First-principles data

- rhombohedral Y2GeI2 (R-3m): r2SCAN+rVV10 computed VBM–CBM gap 0.38 eV
- Pb3ZnP5O9N5 (P1): DFT (r2SCAN) computed minimum direct band gap 3.55 eV
- rhombohedral lithium indate (R-3m): DFT (r2SCAN) electronic contribution to the dielectric constant from r2SCAN 3.79
- Pd-on-Pd(100) growth (strain +2%, substrate temperature 400 K, deposition rate 0.001 ML/s): PBE hop and exchange barriers with kinetic Monte Carlo atoms exchanged into the seed 0.0 %
- L10 AgAu (P4/mmm), (201)-oriented surface: DFT (r2SCAN) E_surf 1.02 J/m²
- KCoS2 (R-3m): r2SCAN+rVV10 mass per unit volume 3.73 g/cm3, ΔE vs. competing phases 28 meV atom⁻¹, cohesive energy per atom 3.84 eV/atom
- tetragonal beryllium orthosilicate (I-4), neutral Si vacancy, under silicon-rich conditions: DFT (r2SCAN) E_f 14.07 eV
- GdSeCl (Pmmn): r2SCAN+rVV10 average volume per atom 29.2 A^3/atom
- BeSbF5 (P4/n): r2SCAN+rVV10 mass per unit volume 3.65 g/cm3, ΔE vs. competing phases 67 meV atom⁻¹, cohesive energy per atom 4.47 eV/atom
- orthorhombic yttrium oxide bromide (Pmmn): DFT (r2SCAN) computed VBM–CBM gap 4.96 eV
- (Ga, Sn)-codoped Ge (N_Ga = 10^20.45 cm⁻³, N_Sn = 10^20 cm⁻³, T_growth = 900 °C): our DFT code (r2SCAN) log10 of the hole concentration in cm⁻³ 20.45, base-10 logarithm of the equilibrium solubility in cm⁻³ 20.94, thermodynamic supersaturation -0.377 eV
- tetragonal Cs2HgF4 (I4/mmm), O replacing F: DFT (r2SCAN) defect electron-phonon coupling strength (Huang-Rhys S) 41.5, emission linewidth at RT 0.60 eV
- ZnTe (F-43m): hybrid DFT (HSE06) computed VBM–CBM gap 2.32 eV [experiment: band gap 2.3 eV (300 K)]
- hexagonal BaIr2Al9 (P6/mmm), interstitial H atom: DFT (r2SCAN) H binding energy (one added atom) 0.10 eV, V(host + one H atom) − V(host) 3.0 Å³, ΔM_tot of the cell on adding one H atom 0.00 μ_B
- multilayer Ti2CO2 MXene, (0001)-oriented surface: r2SCAN+rVV10 ionization potential 5.96 eV
- Tl displaced from its lattice site in GaSb at +1% strain: VASP (LDA) minimum kinetic energy an atom needs to be displaced from its lattice site 7.92 eV, electron threshold energy for knock-on displacement 497 keV, activation barrier for pair recombination 0.472 eV, relaxation volume of the defect pair -7.77 Å³
- Si: silicon with 2 Sn added and 3 Si removed, structure 17d378: our DFT code (PBEsol) E − E_initial -0.53 eV
- GeO2 doped to 10^15.1 cm⁻³ with gallium, grown at 950 °C in 10^0 bar of hydrogen with the anion chemical potential a fraction 1 of the way from the anion-poor to the anion-rich limit, and subsequently annealed at 950 °C: our DFT code (r2SCAN) (remark: hydrogen from H2 or its compound with the anion, whichever gives it the lower chemical potential) electron chemical potential at 300 K 0.269 eV, acceptor binding energy 0.112 eV, thermodynamic supersaturation -2.18 eV
- cubic CeNi4In (F-43m), (100)-oriented surface: DFT (r2SCAN) E_vac − EF 3.10 eV
- 10^16 cm⁻³ Li-doped CuAlO2 from growth at 1100 °C, Cu share 0 and anion share 1: our DFT code (r2SCAN) log10 of the hole concentration in cm⁻³ 19.39, base-10 logarithm of the equilibrium solubility in cm⁻³ 19.53, thermodynamic supersaturation -0.968 eV
- Ga2O3 doped to 10^16 cm⁻³ with beryllium, grown at 750 °C in 10^0 bar of hydrogen with the anion chemical potential a fraction 1 of the way from the anion-poor to the anion-rich limit, and subsequently annealed at 750 °C: our DFT code (r2SCAN) (remark: hydrogen from H2 or its compound with the anion, whichever gives it the lower chemical potential) acceptor binding energy 0.385 eV
- MoS2: monolayer MoS2 with 2 Ni and 1 Re added, and 1 Mo and 1 S removed, structure 02c305: our DFT code (PBEsol) E − E_initial -0.20 eV
- Pt/Rh(111) (ε = +1%, T = 350 °C, p = 100 Pa): RPBE lowest ΔE for place exchange with the second layer 0.43 eV, O + H reaction barrier 0.86 eV, OH + H reaction barrier 0.23 eV
- cubic KMgBO3 (P213): r2SCAN (on a learned potential's structures, which DFT didn't relax again where its forces were small, with any size correction from that potential's own relaxations) magnesium vacancy migration energy 3.46 eV